First-principles data

r²SCAN+rVV10 with HSE06 band edges gives C2/m Ga2O3(100)/Fm-3m MgO(100) a valence band offset (Ga2O3 relative to MgO) of -0.527 eV and a conduction band offset (Ga2O3 relative to MgO) of -3.05 eV.
r²SCAN+rVV10 with HSE06 band edges gives I41/amd Mg2NF(001)/Pm-3m SrTiO3(100) a valence band offset (Mg2NF relative to SrTiO3) of 1.86 eV and a conduction band offset (Mg2NF relative to SrTiO3) of 2.19 eV.
r²SCAN+rVV10 with HSE06 band edges predicts that Cmcm CaPtO3(010)/P-3m1 MgCl2(0001) has a valence band offset (CaPtO3 relative to MgCl2) of 6.02 eV and a conduction band offset (CaPtO3 relative to MgCl2) of 2.13 eV.
r²SCAN+rVV10 with HSE06 band edges gives Imm2 SrSi6N8(010)/Pna21 ZnSiN2(010) a valence band offset (SrSi6N8 relative to ZnSiN2) of 0.582 eV and a conduction band offset (SrSi6N8 relative to ZnSiN2) of 0.144 eV.
r²SCAN+rVV10 with HSE06 band edges predicts that P-4m2 AlGaAs2(100) [zincblende (110)]/Pm-3m SrTiO3(110) has a valence band offset (AlGaAs2 relative to SrTiO3) of 3.15 eV and a conduction band offset (AlGaAs2 relative to SrTiO3) of 1.57 eV.
r²SCAN+rVV10 with HSE06 band edges gives P63/mmc WSe2(0001) on F-43m BN(110) a valence band offset (WSe2 relative to BN) of 2.99 eV and a conduction band offset (WSe2 relative to BN) of -1.38 eV.
r²SCAN+rVV10 with HSE06 band edges gives Fm-3m KI(100)/Cmcm TlI(001) a valence band offset (KI relative to TlI) of -0.783 eV and a conduction band offset (KI relative to TlI) of 1.68 eV.
r²SCAN+rVV10 with HSE06 band edges gives Pnma SrZnO2(100)/Fd-3m Si(111), fit 2 a valence band offset (SrZnO2 relative to Si) of -1.98 eV and a conduction band offset (SrZnO2 relative to Si) of 0.759 eV.
r²SCAN+rVV10 with HSE06 band edges gives Pm-3m SrTiO3(110)/F-43m ZnTe(110), fit 2 a valence band offset (SrTiO3 relative to ZnTe) of -2.60 eV and a conduction band offset (SrTiO3 relative to ZnTe) of -1.29 eV.
r²SCAN+rVV10 with HSE06 band edges predicts that P-3m1 HfSe2(0001)/Fm-3m Ba2MgWO6(111) has a valence band offset (HfSe2 relative to Ba2MgWO6) of -0.0561 eV and a conduction band offset (HfSe2 relative to Ba2MgWO6) of -3.35 eV.
r²SCAN+rVV10 with HSE06 band edges predicts that C2/c Nb2O5(100)/Fm-3m Rb2S(111) has a valence band offset (Nb2O5 relative to Rb2S) of -3.43 eV and a conduction band offset (Nb2O5 relative to Rb2S) of -2.28 eV.
r²SCAN+rVV10 with HSE06 band edges predicts that P4/nmm LaCuOS(102)/F-43m AlP(100) has a valence band offset (LaCuOS relative to AlP) of 0.0490 eV and a conduction band offset (LaCuOS relative to AlP) of 0.640 eV.
r²SCAN+rVV10 with HSE06 band edges gives Pbca PdSe2(001)/F-43m CdSe(110) a valence band offset (PdSe2 relative to CdSe) of 0.906 eV.
r²SCAN+rVV10 with HSE06 band edges predicts that I41/amd NbBO4(110)/Fm-3m PbTe(111) has a valence band offset (NbBO4 relative to PbTe) of -3.79 eV and a conduction band offset (NbBO4 relative to PbTe) of 0.131 eV.
r²SCAN+rVV10 with HSE06 band edges gives Cmc21 Ge2ON2(100)/R-3m RbHoO2(0001) (remark: 4f levels left out) a valence band offset (Ge2ON2 relative to RbHoO2) of -1.68 eV and a conduction band offset (Ge2ON2 relative to RbHoO2) of -2.29 eV.
r²SCAN+rVV10 with HSE06 band edges predicts that Pmc21 ScAlN2(110) [wurtzite (10-10)]/I-42d CuAlTe2(110) has a valence band offset (ScAlN2 relative to CuAlTe2) of -1.75 eV and a conduction band offset (ScAlN2 relative to CuAlTe2) of 0.347 eV.